Simulation summary

Crystal & Space group & Case & Functional & Work function [eV] \\
\hline
barium tin phosphide Ba$_3$SnP$_3$ & P2$_1$/c & (100) facet, Ba-terminated, with SnP beneath & r²SCAN+rVV10 & 2.88 \\